Compound, Symmetry, System, Theory, Remark, Energy of formation [eV]
C2GeInSc4, P-6m2, "neutral Ge-on-C antisite defect, 32-atom cell, chemical potentials of the pure elements", r2SCAN+SOC, doubtful: it includes the strain energy of another functional's geometry, 2.47